First-principles data

Crystal	Space group	Theory	Remark	Result
cubic CdRbF₃	-	GGA-PBEsol	-	electron effective mass 0.42 mₑ
CdGePSb	I2₁2₁2₁	GGA-PBEsol	-	volume 26.3 A^3/atom
MgNiPI	Pmm2	MACE-MPA-0 (machine-learned potential)	without LO-TO splitting	highest-frequency Γ mode without LO–TO splitting 310 cm⁻¹
ZnNaF₃	R3c	r²SCAN	-	calculated VBM–CBM gap 4.58 eV